Computed values

cubic Fe4N (100) on top of tetragonal CuBSe2 (101) by r²SCAN+rVV10 (remark: this method failed a lab check: work of separation) → work of separation W_sep 2.61 J m⁻²
TaC (001) covered by Cd (0001) by r²SCAN+rVV10 → work of separation W_sep 1.14 J m⁻², Wad (capped at 2γ_metal) 0.92 J m⁻², contact angle 0 °, equilibrium interface separation deq 2.79 Å
YF3 (001) covered by Cu (001) by r²SCAN+rVV10 (remark: this method failed a lab check: a work of adhesion's change between two substrates) → work of separation W_sep 0.66 J m⁻², Wad (capped at 2γ_metal) 0.66 J m⁻², contact angle 132 °
hexagonal AlB2 (0001) on top of monoclinic HfTe3 (001) by r²SCAN+rVV10 → work of separation W_sep 0.44 J m⁻², d_min (film–substrate) 3.36 Å, V_CPD 1.16 eV
F-43m AlSb(110) on C2/m Al2O3(100) by r²SCAN+rVV10 → work of separation W_sep 0.22 J m⁻², d_min (film–substrate) 3.37 Å, interface dipole -0.09 eV
TaN (11-20) (P-6m2) on top of hexagonal NiSb (10-10) by r²SCAN+rVV10 → work of separation W_sep 2.69 J m⁻², d_min (film–substrate) 2.07 Å, V_CPD -0.16 eV
triclinic HfZrO4 (001) [baddeleyite (001)] on top of cubic Bi4Ge3O12 (100) by r²SCAN+rVV10 → work of separation W_sep 1.42 J m⁻², d_min (film–substrate) 1.75 Å, interface dipole -0.31 eV
cubic PbS (100) on top of orthorhombic Pb2OClF (010) by r²SCAN+rVV10 → work of separation W_sep 0.32 J m⁻², d_min (film–substrate) 2.96 Å, interface dipole -0.28 eV
AgMg(110) on VSi-ended V3Si(001) (A15 structure) by r²SCAN+rVV10 → work of separation W_sep 2.61 J m⁻², Wad (capped at 2γ_metal) 2.18 J m⁻², contact angle 0 °, equilibrium interface separation deq 2.31 Å
rhombohedral Bi4Se3 (0001) on top of TaN (10-11) (P-6m2) by r²SCAN+rVV10 → work of separation W_sep 3.02 J m⁻², d_min (film–substrate) 2.57 Å, V_CPD 1.08 eV
Pt-terminated PtCoO2 (0001) covered by Tl (0001) by r²SCAN+rVV10 → work of separation W_sep 3.48 J m⁻², Wad (capped at 2γ_metal) 0.94 J m⁻², contact angle 0 °, equilibrium interface separation deq 2.33 Å
Ti5Si3 (10−10) covered by Sr (001) by r²SCAN+rVV10 → work of separation W_sep 1.73 J m⁻², Wad (capped at 2γ_metal) 0.84 J m⁻², contact angle 0 °, equilibrium interface separation deq 2.20 Å
hexagonal Tc (10-10) on top of cubic ZnTe (110) by r²SCAN+rVV10 (remark: this method failed a lab check: work of separation) → work of separation W_sep 1.83 J m⁻²
tetragonal SnO (001) on top of cubic CdO (100) by r²SCAN+rVV10 → work of separation W_sep 0.48 J m⁻², d_min (film–substrate) 3.20 Å, interface dipole -0.44 eV
trigonal CaMg2N2 (0001) on top of cubic CaF2 (111) by r²SCAN+rVV10 → work of separation W_sep 0.32 J m⁻², d_min (film–substrate) 2.17 Å, interface dipole 1.04 eV
orthorhombic Ga (001) on top of orthorhombic La2TiO5 (001) by r²SCAN+rVV10 (remark: this method failed a lab check: work of separation) → work of separation W_sep 1.04 J m⁻²